DFT results

At the B2GP-PLYP-D3(BJ)//ωB97X-D3(BJ) level, the gas-phase dissociative ionization e⁻ + Ti(OEt)3 → Ti(OEt)2⁺ + OEt + 2 e⁻ (remark: not checked against measurements; a structure keeps a stray imaginary mode) shows a minimum energy thermochemically required for the reaction at 0 K of 10.86 eV.
At the transition-state theory on rev-vdW-DF2//r2SCAN+rVV10 level, the reaction MoCl5 → MoCl4* + Cl* on OH-terminated disordered RuO2 layer on Ru(0001) at 3.8 OH/nm², modelling native ruthenium oxide (surface cell area 1.57 nm², p = 10 Pa) (remark: this method missed its lab check on sticking probabilities; a lower path may exist; includes a change of the surface's moments; includes a rearrangement of the surface; its electronic state is in doubt; one patch of a glass that a learned potential made; other bonds change too) shows an Arrhenius activation energy of the surface reaction starting from the adsorbed state at 250 °C of 0.40 eV, a lg(k/s⁻¹) for the reaction starting from the adsorbed state, 250 °C of 8.5 and a log10 of the forward rate per site in s⁻¹ at 250 °C, ignoring the reverse reaction of 4.1.
According to r2SCAN+rVV10, a substrate-free ZrO2 film with a thickness of 6 cation layers, cut parallel to the (111) plane of the polar Pca21 crystal (polar c axis, bare surfaces) (remark: not checked against measurements) has an interlayer separation Δz between cation planes 1 and 2 (plane 1 at the positive polar surface) of 2.950 Å, an interlayer separation Δz between cation planes 2 and 3 (plane 1 at the positive polar surface) of 2.990 Å, an interlayer separation Δz between cation planes 3 and 4 (plane 1 at the positive polar surface) of 2.986 Å, an interlayer separation Δz between cation planes 4 and 5 (plane 1 at the positive polar surface) of 2.982 Å and an interlayer separation Δz between cation planes 5 and 6 (plane 1 at the positive polar surface) of 2.968 Å.
At the r2SCAN ΔSCF on r2SCAN+rVV10 geometries level, a Si atom (in C4H12NSi; bonded to 2 H and N, and to O of the surface) of the adsorbed product of the step O-H* + SiH2(NHtBu)2 → O-SiH2(NHtBu)* + tBuNH2 on hydroxylated α-Al2O3(0001) (15.3 bridging OH/nm²) (adsorbed at an areal density of 0.73/nm²) (remark: not checked against measurements; the product may have lower forms) shows a core-level Si 2p3/2 binding-energy shift (relative to Si bonded to 2 H and 2 N in gaseous SiH2(NHtBu)2) of -0.70 eV, an initial-state part of the Si 2p3/2 shift (relative to Si bonded to 2 H and 2 N in gaseous SiH2(NHtBu)2) of 0.07 eV and a final-state (screening) part of the Si 2p3/2 shift (relative to Si bonded to 2 H and 2 N in gaseous SiH2(NHtBu)2) of -0.77 eV.
At the rev-vdW-DF2//r2SCAN+rVV10 level, the reaction HfI4 → HfI3* + I* at a full inhibitor layer of butanethiol (bound by BuSH → C4H9* + S* + ½ H2; 2.7 per nm²), less one molecule per cell, on W (110), bare (surface cell area 1.48 nm²) (remark: not checked against measurements; from a constrained structure, not a true saddle; the inhibitors move aside, over an unknown barrier) shows a transition-state energy relative to the separated reactants of -3.24 eV, an E_a from the adsorbed state of 0.05 eV and a change in transition-state energy due to the inhibitor (inhibited − uninhibited, most favorable site on each) of 1.46 eV.
According to PBE0-D3(BJ)/SMD//B3LYP-D4, the aqueous oxidation of the Si-Si bond of Si(SiH3)3-SiH3 (a cluster model of silicon) by HO2⁻ (3 further explicit waters, etchant at 1 mol/L, multistep oxidation) (remark: this method missed its lab check) has an activation free energy at 25 °C (largest rise from the reactants or any earlier minimum) of 47.3 kJ/mol and a log10 of the pseudo-first-order Eyring rate constant per bond in s⁻¹ at 25 °C and 1 mol/L etchant of 4.5.
At the rev-vdW-DF2 level, BO adsorbed on the (10-12) facet of NbSi2 with Si as the terminating layer shows a shortest interfacial B–Nb bond, adsorbate B to surface Nb of 2.22 Å, a shortest interfacial B–Si bond, adsorbate B to surface Si of 2.26 Å, a shortest interfacial O–Si bond, adsorbate O to surface Si of 1.84 Å, a shortest interfacial O–Nb bond, adsorbate O to surface Nb of 2.33 Å and a length of the B–O bond in the adsorbed state of 1.37 Å.
According to ωB97M-V//ωB97X-D3(BJ), the gas-phase ion-pair dissociation e⁻ + MoF2Cl2 → MoF2Cl⁺ + Cl⁻ + e⁻ (remark: not checked against measurements) has a minimum energy thermochemically required for the reaction at 0 K of 8.97 eV.
According to PBE0-D3(BJ), the gas-phase reaction Al(nPr)3 → AlH(nPr)2 + propene (remark: the same calculation in ωB97M-V missed its lab check; the saddle lies below the separated products) has a ΔH‡_298K for a single step of 110.8 kJ/mol and an entropy of activation at 298 K and 1 bar (one step) of 1 J/(mol K).
At the HSE level, a defect pair of a C vacancy defect and Si on the C site in 4H-silicon carbide (4H polytype, charge +1, spin 1/2, on the quasi-cubic site of C and the quasi-cubic site of C, about C1 symmetry, nucleus: Si with 3 C at 1.87 to 1.92 Å and 1 Si at 2.56 Å, 3.3 Å from the atom with the most spin) shows a local spin population from Voronoi analysis of 0.060 electrons, a net s-electron spin within the atom's projector augmented-wave sphere of 0.004 electrons, an integrated p spin density inside the atomic PAW sphere of 0.015 electrons and a d-orbital spin population in the atom's PAW sphere of 0.010 electrons.
At the r2SCAN on HSE06 geometries level, a defect pair of N incorporated on the O sublattice and N incorporated on the O sublattice in monoclinic gallium oxide (charge +1, spin 1/2, on the O site with 3 Ga at a mean 1.87 Å and the O site with 3 Ga at a mean 1.87 Å, about C2h symmetry, nucleus: Ga with 6 O at 1.91 to 2.12 Å, 4.35 Å from the atom with the most spin, mean of 4 alike) (remark: this charge is never the stable one; the isotropic part lacks core polarization; in a test radical the isotropic part was over 25% off the all-electron value) shows an isotropic hf interaction constant a of ⁶⁹Ga of -3.72 MHz and a dipolar hyperfine coupling T(⁶⁹Ga) (A∥ = A_iso + 2T) of 0.16 MHz.
At the r2SCAN+rVV10 level, polar orthorhombic (Pca21) Hf0.5Zr0.5O2 with Al on 6.25% of the cation sites, Ge on 3.12% of the cation sites and compensating vacancies on 1.56% of the O sites (stress-free, one quasi-random Zr15Hf14Al2GeO63 cell, single domain, axis 1 the long one and 3 along the polarization as counted from fluorite) (remark: not checked against measurements) shows a piezoelectric constant e33 of -1.67 C/m², a piezoelectric constant e31 of -2.18 C/m², a piezoelectric constant e32 of -1.83 C/m², a piezoelectric constant e15 of -0.34 C/m² and a piezoelectric constant e24 of 0.90 C/m².
At the scalar-relativistic MP2 level, the Rh–La pair (neutral atoms, isolated) (lowest potential curve found, separated-atom asymptote set to zero) (remark: not checked against measurements) shows an interaction energy ΔE_int at 1.3 Å of 53.32 eV and an interaction energy ΔE_int at 1.4 Å of 29.46 eV.
According to RPBE ΔSCF on r2SCAN+rVV10 geometries, an O atom (bonded to 3 Mo of the surface) of the adsorbed product of the step OH* → O* + H* (earlier: OH is adsorbed alone) on bare (110)-oriented molybdenum surface (adsorbed at an areal density of 0.89/nm²) (remark: not checked against measurements; the product may have lower forms) has a ΔBE(O 1s) vs. O bonded to 2 H in gas-phase H2O, after adding the work function Φ of the adsorbate-free surface of -5.11 eV.
According to HSE06 on r2SCAN+rVV10 geometries, layered hexagonal Ga0.75Sc0.25N alloyed with Lu (2.08% of the cation sublattice), flat layers imposed (zero external stress, random alloy modelled by one Ga35Sc12LuN48 SQS) (remark: not checked against measurements) has a total energy difference with respect to the wurtzite phase of 264.6 meV per formula unit.
At the RPBE + dilute-defect thermodynamics with r2SCAN vibrations level, Ni on the Si site in trinickel silicide in Pm-3m, #221 (remark: not checked against measurements; uses lower magnetic states in which it wasn't relaxed) shows a log10 c_eq (per lattice site) at 400 °C, stoichiometric composition of -7.3, a log10 of the equilibrium defect site fraction (per lattice site) at 400 °C, 0.2 at.% Ni excess of -2.7 and a log10 of the equilibrium defect site fraction (per lattice site) at 400 °C, 0.2 at.% Si excess of -11.9.
At the r2SCAN+rVV10 level, H2O adsorbed on a full inhibitor layer of bis(dimethylamino)dimethylsilane (bound by SiMe2(NMe2)2 → SiC6H17N2* + ½ H2; 1.9 per nm²) on Ru (0001), bare (surface cell area 1.57 nm²) (remark: this method missed its lab check on layers' densities and losses; the reference surface relaxed to a lower form) shows a ΔE_ads for the molecularly adsorbed state (negative = stable) of -0.46 eV.
At the optB88-vdW//rev-vdW-DF2 level, cleavage of hydrogen from surface-bound CH3CH2CH2, with CH3CH2CH and H both staying adsorbed, on C54-TiSi2(111) terminated by silicon (remark: not checked against measurements) shows a reaction energy with each species adsorbed separately of 0.36 eV.
At the scalar-relativistic LDA level, the Y–Ag pair (neutral atoms, isolated) (lowest potential curve found, separated-atom asymptote set to zero) (remark: not checked against measurements) shows an interaction energy ΔE_int at 0.3 Å of 10822.5 eV, an interaction energy ΔE_int at 0.35 Å of 7393.0 eV, an interaction energy ΔE_int at 0.4 Å of 5192.7 eV, an interaction energy ΔE_int at 0.45 Å of 3654.5 eV, an interaction energy ΔE_int at 0.5 Å of 2653.3 eV and an interaction energy ΔE_int at 0.6 Å of 1511.2 eV.
At the PBE0-D3(BJ)//ωB97X-D3(BJ) level, the product complex of the gas-phase reaction CoCp(CO)2 + Si(NH2)4 → Co(NHSi(NH2)3)(CO)2 + CpH (singlet; second reactant: a molecular model of an amino group; surface modeled: silicon nitride) (remark: not checked against measurements) shows a H(298 K) − ΣH(free reactants, 298 K) of 78.1 kJ/mol.
At the B2GP-PLYP-D3(BJ)//ωB97X-D3(BJ) level, the gas-phase dissociative ionization e⁻ + BOF2 → BOF + F⁺ + 2 e⁻ (remark: not checked against measurements) shows a minimum energy thermochemically required for the reaction at 0 K of 20.44 eV.
According to DD-r2SCAN, a defect pair of a F interstitial defect and Mg incorporated on the Zn sublattice in IGZO in P2/m, #10 (ordered cations, ground-state configuration in each charge state) (remark: not checked against measurements) has a minimum eigenvalue of the elastic dipole tensor P(q = -1), electron chemical potential at the VBM (positive for a defect that expands the host) of 0.9 eV, an intermediate principal value of the elastic dipole tensor (positive = expansive) for charge state -1, Fermi level at the VBM of 10.3 eV and a highest principal component of the elastic dipole tensor, P_max (charge state -1, Fermi level at the valence band maximum, positive for expansion of the host) of 13.4 eV.
According to ωB97M-V//ωB97X-D3(BJ), gaseous Pt(CO)2(NH3) (name: amminedicarbonylplatinum) has a √⟨r²⟩ of the orbital emptied upon vertical ionization of 1.7 Å.
At the rev-vdW-DF2 level, Al(acac)I adsorbed on Al/Ni-terminated NiAl(110) (acac: acetylacetonate) (remark: some starts fell apart, so it may be short-lived) shows a sum of net atomic Bader charges over the adsorbate of 0.48 e, an adsorption-induced work function change at a coverage of one adsorbate per 0.94 nm² of -0.77 eV and a harmonic ν_max of the adsorbate of 3115 cm-1.
According to HSE06 ΔSCF on r2SCAN+rVV10 geometries, an Al atom (in CH5AlN; bonded to N and C, and to 3 N of the surface) of the adsorbed product of the step N-AlMe2* + NH3 → N-AlMe(NH2)* + CH4 (earlier: AlMe3 monomer binds at N-H and loses Me as CH4) on β-Si3N4(0001) with 6.0 NH2 and 6.0 NH per nm² (coverage 0.67 per nm²) (remark: not checked against measurements; the product may have lower forms) has an Al 2p3/2 binding energy shift relative to Al bonded to 3 C in gas-phase trimethylaluminum of -2.32 eV.
At the r2SCAN+rVV10 level, InMe2Cl adsorbed on bare Cu(111) (coverage 1.14 per nm², reacted: split into InCH3 (on Cu), CH3 (on Cu) and Cl (on Cu), 1 In-C and 1 In-Cl bonds opened) shows a closest bonding distance of adsorbate In to surface Cu of 2.55 Å, a closest bonding distance of adsorbate Cl to surface Cu of 2.37 Å and a closest bonding distance of adsorbate C to surface Cu of 2.20 Å.
At the ωB97M-V//ωB97X-D3(BJ) level, the gas-phase ion-pair formation e⁻ + Fe(CO)3(NCMe) → Fe(CO)2(NCMe)⁻ + CO⁺ + e⁻ (NCMe: acetonitrile) (remark: not checked against measurements; spin-contaminated) shows a minimum energy thermochemically required for the reaction at 0 K of 14.83 eV.
At the transition-state theory on HSE06-D3(BJ)//r2SCAN+rVV10 level, the reaction O-H* + InCp → O-In* + CpH (InCp = (cyclopentadienyl)indium) at a full inhibitor layer of (dimethylamino)trimethylsilane (bound by SiMe3(NMe2) + H* → SiC3H9* + C2H7N; 2.8 per nm²) on a-SiO2 with a surface OH coverage of 4.1 per nm² (surface cell area 1.45 nm², p = 10 Pa) (remark: not checked against measurements; one patch of a glass that a learned potential made; the slab has a lower form; with estimated vibrations) shows an Arrhenius activation energy of the surface reaction starting from the adsorbed state at 250 °C of 1.45 eV, a lg(k/s⁻¹) for the reaction starting from the adsorbed state, 250 °C of -0.9, a log10 of the back-reaction rate constant in s⁻¹ at 250 °C of 0.9 and a decadic logarithm of the reaction probability per incident molecule at 250 °C of -13.4.
At the transition-state theory on PBE0-D3(BJ) level, the gas-phase reaction Ge(OtBu)4 + NH3 → Ge(NH2)(OtBu)3 + tBuOH (remark: not checked against measurements; the barrier from the reactants' complex may be much higher) shows a log10 k_eff (s⁻¹) per molecule at 100 Pa co-reactant pressure and 200 °C of -9.2, a log10 k_eff (s⁻¹) per molecule at 100 Pa co-reactant pressure and 300 °C of -7.1 and a log10 k_eff (s⁻¹) per molecule at 100 Pa co-reactant pressure and 400 °C of -5.6.
At the transition-state theory on optB88-vdW//r2SCAN+rVV10 (no better than guessing on published processes) level, the initial uptake of bis(ethylcyclopentadienyl)ruthenium after the inhibitor N,N-dimethylaniline (100 Pa; a full layer wherever it stays) on pristine Ru(0001) compared with an amorphous Si3N4 surface carrying 4.3 NH2 and 4.3 NH groups per nm² (10 Pa precursor partial pressure) (remark: r2SCAN+rVV10 missed its lab check on sticking probabilities; first steps on ideal surfaces, not a film's selectivity; one patch of a glass that a learned potential made; the slab has a lower form; this approach missed its lab check on selectivity; uptake on Ru(0001) is rough; uptake on Si3N4 is rough) shows a log10[uptake rate on Ru(0001) / uptake rate on Si3N4] at 150 °C of 8.1, a log10[uptake rate on Ru(0001) / uptake rate on Si3N4] at 250 °C of 6.5 and a log10[uptake rate on Ru(0001) / uptake rate on Si3N4] at 350 °C of 5.5.
At the ωB97M-V//r2SCAN+rVV10 level, the reaction Hf(NMe2)4 → HfC8H24N4(H)* (in which the surface's O-H bond parts, with what it took from the surface in brackets; Hf(NMe2)4 = tetrakis(dimethylamido)hafnium) at a full inhibitor layer of pyrrole (bound by pyrrole + OH* → C4H4N* + H2O; 3.3 per nm²) on amorphous HfO2 with 6.7 OH per nm² (1.19 nm² cell) (remark: not checked against measurements; from a constrained structure, not a true saddle; one patch of a glass that a learned potential made; the top may be a constrained point on the way into the layer) shows a transition-state energy relative to the separated reactants of -0.81 eV and a change in transition-state energy due to the inhibitor (inhibited − uninhibited, most favorable site on each) of 1.84 eV.
According to PBEsol on r2SCAN+rVV10 geometries, a shorted metal-ferroelectric-metal structure of Pca2_1 HfO2(001) with Ti-terminated TiN(111) as top and bottom electrodes (monodomain film of 6 cation layers, rocksalt TiN electrodes strained to the film lattice, sharp interfaces, P relative to cubic fluorite) (remark: the same calculation in r2SCAN+rVV10 missed its lab check; the film is so thin that its interfaces distort its middle; includes any change in the interface's bonding) has a change in electron Schottky barrier height on polarization reversal (P away from minus toward the electrode) of -0.09 eV.